VZnC (space group No. 12) was studied in r2SCAN meta-GGA, where its ρ equals 6.55 g cm⁻³, its decomposition energy (negative if stable) equals 74 meV per atom, its energy of cohesion equals 4.92 eV per atom and its DOS at the Fermi level equals 0.41 per eV per atom.

Within r²SCAN+rVV10, elemental tin (space group No. 191) is found to have a ρ of 7.29 g cm⁻³, an energy of cohesion of 3.39 eV per atom and a DOS at the Fermi level of 0.464 per eV per atom. Experiment gives Sn (I41/amd) a cohesive energy of 3.12 eV per atom (heats of formation). Experiment gives Sn (β (white), I41/amd) a density of 7.31 g/cm³ (293 K).

dialuminum tritelluride (space group No. 12) was studied in r²SCAN+rVV10, where its ρ equals 4.40 g cm⁻³ and its energy of cohesion equals 3.49 eV per atom. Experiment gives Al2Te3 (hexagonal) a density of 4.5 g/cm³ (298 K). Experiment gives Al2Te3 (phase not stated) a cohesive energy of 3.36 eV per atom (heats of formation).

Within r2SCAN meta-GGA, FeCoGe2 (space group P-31m) is found to have a ρ of 7.67 g cm⁻³, a decomposition energy (negative if stable) of 83 meV per atom, an energy of cohesion of 4.32 eV per atom and a DOS at the Fermi level of 0.41 per eV per atom.

SrLaAl (space group No. 115) was studied in r2SCAN meta-GGA, where its ρ equals 3.60 g cm⁻³, its decomposition energy (negative if stable) equals 36 meV per atom, its energy of cohesion equals 3.38 eV per atom and its DOS at the Fermi level equals 0.61 per eV per atom.

Within r²SCAN+rVV10, TiGeMoS4 (space group P3m1) is found to have a ρ of 4.35 g cm⁻³, a decomposition energy (negative if stable) of 147 meV per atom, an energy of cohesion of 4.83 eV per atom and a DOS at the Fermi level of 0.27 per eV per atom.

TbInSiO5 (space group No. 19) was studied in r2SCAN meta-GGA, where its ρ equals 6.07 g cm⁻³ and its decomposition energy (negative if stable) equals 65 meV per atom.

GdCo3B2 (space group No. 191) was studied in r2SCAN meta-GGA, where its ρ equals 9.09 g cm⁻³, its decomposition energy (negative if stable) equals 36 meV per atom, its energy of cohesion equals 5.46 eV per atom and its DOS at the Fermi level equals 0.34 per eV per atom.

Zn3GaN3 (space group Cm) was studied in r2SCAN meta-GGA, where its ρ equals 6.21 g cm⁻³ and its energy of cohesion equals 3.18 eV per atom.

Within r²SCAN+rVV10, LaCuSiTe4 (space group No. 40) is found to have a ρ of 5.88 g cm⁻³, a decomposition energy (negative if stable) of 51 meV per atom and an energy of cohesion of 4.03 eV per atom.

Within r²SCAN+U, CoGa2TiO6 (space group No. 73) is found to have a ρ of 5.53 g cm⁻³.

Within r2SCAN meta-GGA, Ba2Cu2Se3 (space group No. 11) is found to have a ρ of 5.82 g cm⁻³, a decomposition energy (negative if stable) of 91 meV per atom and an energy of cohesion of 4.12 eV per atom.